Simulation summary

| crystal | symmetry | functional | remark | energy of mixing from Ba2SiSe5 and Ba2SiS5 in the Cm structure [meV/atom] |
|---|---|---|---|---|
| Ba2SiSeS4 | Cm, No. 8 | HSE06 hybrid DFT | doubtful: it includes the strain energy of another functional's geometry | 7.757 |
| Ba2SiSe3S2 | Cm, No. 8 | DFT-LDA | doubtful: it includes the strain energy of another functional's geometry | 16.88 |